AgZn2InS4 (I-42m)
functional: hybrid DFT (HSE06)
minimum direct CB1–CB2 splitting near the CBM (HSE06, up to 5 eV): 1.96 eV

SnTl₂Sb₂S₆ (P3̄, No. 147)
functional: hybrid DFT (HSE06)
minimum direct CB1–CB2 splitting near the CBM (HSE06, up to 5 eV): 1.26 eV
average effective mass of the heavier carrier (HSE06): 1.512 m_0

Mg₅SeS₄ (I4/mmm, No. 139), carriers: electrons
functional: hybrid DFT (HSE06)
minimum direct CB1–CB2 splitting near the CBM (HSE06, up to 5 eV): 0.24 eV

Tl2Hg3Te4 (C2/c)
functional: hybrid DFT (HSE06)
minimum direct CB1–CB2 splitting near the CBM (HSE06, up to 5 eV): 0.35 eV
HSE06 max(m*_DOS,e, m*_DOS,h): 0.436 m_0

beta-GeS₂ (P2₁/c, No. 14), carriers: electrons
functional: hybrid DFT (HSE06)
minimum direct CB1–CB2 splitting near the CBM (HSE06, up to 5 eV): 0.02 eV

Zn₃K₂Se₄ (Ibam, No. 72)
functional: hybrid DFT (HSE06)
minimum direct CB1–CB2 splitting near the CBM (HSE06, up to 5 eV): 1.02 eV

tetragonal InTlTe₂
functional: hybrid DFT (HSE06)
minimum direct CB1–CB2 splitting near the CBM (HSE06, up to 5 eV): 0.85 eV

SbSiTe₃ (R3̄, No. 148)
functional: hybrid DFT (HSE06)
minimum direct CB1–CB2 splitting near the CBM (HSE06, up to 5 eV): 0.65 eV

IrSbTe (P213)
functional: hybrid DFT (HSE06)
minimum direct CB1–CB2 splitting near the CBM (HSE06, up to 5 eV): 0.31 eV
limited electron density-of-states effective mass (HSE06): 0.707 m_0

WLaN₃ (R3c, No. 161)
functional: hybrid DFT (HSE06)
minimum direct CB1–CB2 splitting near the CBM (HSE06, up to 5 eV): 0.08 eV

delafossite CuGaO2 (R-3m)
functional: hybrid DFT (HSE06)
minimum direct CB1–CB2 splitting near the CBM (HSE06, up to 5 eV): 3.97 eV

orthorhombic SrGe₂
functional: hybrid DFT (HSE06)
minimum direct CB1–CB2 splitting near the CBM (HSE06, up to 5 eV): 0.00 eV